Calculated properties

formula	space group	case	functional	remark	result
K2Na2H4Se3S	Cm	-	r²SCAN	-	hole effective mass (harmonic mean over directions) 0.903 m₀; energy of mixing ΔE_mix (reference states: KNaH2S2 and KNaH2Se2, both in space group Pm) 1.689 meV/atom
ordered Sn0.75Ge0.25O2	Cmmm	neutral missing Sn atom (v_{Sn}) (site 1 of 2), 24-atom cell, from the pure elements	MACE-MPA-0 (machine-learned potential)	-	formation energy E_f 11.28 eV
PtNiGe2	Pmc2_1	(010) facet, 18.2 Å film	r²SCAN+rVV10	-	work function Φ 4.83 eV
ordered In0.75Ga0.25N	P-43m	-	GFN1-xTB (tight binding)	-	V/N 16.1 Å³ per atom
WMoS2Te2	Cm	-	DFT-LDA	-	hole effective mass (harmonic mean over directions) 1.415 m₀
kochkarite (PbBi4Te7)	P-3m1	neutral Pb antisite on the Bi site (Pb_{Bi}) (site 1 of 2), 36-atom cell	PBE+D3(BJ)	-	mean outward relaxation of the nearest neighbours around the defect 0.045 Å; maximum host-atom displacement 0.047 Å
B1 ZrN	-	(001) facet, 15.9 Å film	r²SCAN+rVV10	doubtful: it includes the strain energy of another functional's geometry	specific surface energy 1.86 J/m²
Y2AlGaO6	R3	-	GGA-PBEsol	-	formation energy -3.08 eV per atom
Hf3S4Se2	P-3m1	neutral H at an interstitial site (H_{i}), 36-atom cell, from the pure elements	PBE+D3(BJ)	-	formation energy E_f 0.78 eV
Al4ZrTiO10	Amm2	-	r²SCAN	-	effective mass of electrons 3.89 m₀
SnZnSe2	R3m	2D sheet, 3 layers	PBE+D3(BJ)	-	average nearest-neighbor distance 2.563 Å; distance between the outermost atomic planes 20.53 Å; average layer spacing d_avg 7.830 Å
CoAgCu2Al6	P3m1	-	revPBE	-	near-Fermi-level density of states (DOS, window half-width ≈ 0.4 eV) 0.221 states/eV per atom
Ge2SbAlS5	P3m1	sheet, 2 layers	r²SCAN+rVV10	-	calculated band gap 0.00 eV
VAsBr	P3m1	2D sheet, 2 layers	PBE+D2	-	magnetization M 0.20 Bohr magnetons per atom
AuInSeTe	R3m	(11-20) facet, 4.5 Å film	GGA-PBE	-	specific surface energy 0.06 J/m²
ordered AlP0.75As0.25	Amm2	Mg dopant on an Al site (Mg_{Al}) (next to 4 P), under -1.2% of biaxial strain in the (001) plane, 1 in 16	GGA-PBEsol	-	calculated maximum gap around the Fermi energy 1.067 eV; calculated E_LUMO − E_HOMO 0.000 eV